{"compound": "LiBrF4", "space_group": "#82", "method": "DFT-LDA", "me* [mₑ]": 2.30}
{"compound": "Cd2Mg3ZnTe6", "space_group": "#1", "method": "PBEsol+D3", "volume per atom [A^3/atom]": 32.2}
{"compound": "ordered Sc0.25In0.25Al0.5N", "space_group": "#115", "system": "-2.4% biaxial strain in the (100) plane", "method": "r2SCAN meta-GGA", "wavenumber of the lowest-lying optical phonon at the Brillouin zone centre (negative if imaginary) [cm⁻¹]": 114.6, "average lattice thermal conductivity at 300 K [W/(m K)]": 66.62, "lattice thermal conductivity perpendicular to the c axis at 300 K [W/(m K)]": 86.99, "lattice thermal conductivity κL along c at 300 K [W/(m K)]": 25.88, "orientation-averaged phonon thermal conductivity at 300 K for isotopically pure material [W/(m K)]": 66.88}
{"compound": "GaIn2As2Sb", "space_group": "#156", "method": "PET-MAD-S 1.6 (machine-learned potential)", "volume per atom [A^3/atom]": 28.7}